Simulation summary

With r²SCAN+rVV10, we obtain for a (101)-oriented surface of chalcopyrite CuAlS₂ a surface energy γ of 0.78 J m-2.
With r2SCAN meta-GGA, we obtain for YPd₂O₄ (I4₁/a, #88) a compression modulus of 175 GPa.
Calculations on Cu₂ZnSiSe₂S₂ (C2, #5) with HSE06 hybrid DFT yield a calculated Eg (direct) of 2.06 eV.
With r²SCAN+rVV10, we obtain for NdScBr₃ (C2/m, #12) a phononic thermal conductivity κph parallel to the crystallographic a axis at 300 K from the BTE at the r2SCAN level of 0.87 W m-1 K-1, a b-axis κl at T = 300 K obtained by solving the BTE with the r²SCAN functional of 5.12 W m-1 K-1, a c-axis lattice thermal conductivity at 300 K from the Boltzmann transport equation with r2SCAN of 1.60 W m-1 K-1, a MFP below which phonons contribute 50% of κ_lat at 300 K (r²SCAN, BTE) of 24.2 nm, an isotopically pure average lattice thermal conductivity at 300 K (r2SCAN, BTE) of 2.87 W m-1 K-1 and a four-phonon scattering rate of heat-carrying phonons normalized to their total rate at 300 K (Boltzmann equation, r2SCAN functional) of 6.1 %.
With r2SCAN meta-GGA, we obtain for Ga4GeSb2Te (I-42m) (temperature: 600, carriers: electrons, doping: 19) a fraction of electron scattering due to polar phonons in the pure crystal at 600 K of 80 %, an intrinsic electron–polar-phonon scattering rate at 600 K of 11.7 per ps, a deformation potential Ξ of the conduction band of 6.5 eV, an optical dielectric constant (AMSET input) of 14.8 and a total (electronic + ionic) dielectric constant passed to AMSET of 16.8.
Calculations on Ba6Bi3O2 (I4/mmm) with r²SCAN+rVV10 yield a minimum plasma energy over polarizations of 0.27 eV, a second-highest principal plasma energy divided by the highest of 1, a planar-surface αs of 74 %, a luminous transmittance in daylight (200 nm film) of 4 %, a plasmonic quality factor −ε1/ε2 at 555 nm of 0.00 and a reflectivity at 555 nm of 26 %.
With r2SCAN meta-GGA, we obtain for the (112) surface of Mn5Sn7 (I4mm) a surface energy γ of 0.72 J m-2.
With r2SCAN meta-GGA, we obtain for a (310)-oriented surface of CsRh₄Sb₁₂ (Im3̄, #204) a surface energy γ of 0.78 J m-2.